Calculated properties

r2SCAN meta-GGA run on tetragonal NbMn4P2 (P42/mnm, No. 136) finished: Mn–P nearest-neighbor distance = 2.26 angstrom, Nb–P nearest-neighbor distance = 2.77 angstrom
r2SCAN meta-GGA run on trigonal Ba6Pd2Zn (P-31m, No. 162) finished: Ba–Pd nearest-neighbor distance = 3.18 angstrom, Ba–Zn nearest-neighbor distance = 3.45 angstrom
r2SCAN meta-GGA run on tetragonal Mn2FePd5 (I4/mmm, No. 139) finished: Fe–Pd nearest-neighbor distance = 2.71 angstrom, Mn–Pd nearest-neighbor distance = 2.71 angstrom, shortest Pd–Pd distance = 2.71 angstrom
r²SCAN+U run on hexagonal AgNi2AuO4 (P-6m2, No. 187) finished: Ni–O nearest-neighbor distance = 1.98 angstrom, Au–O nearest-neighbor distance = 2.01 angstrom, Ag–O nearest-neighbor distance = 2.05 angstrom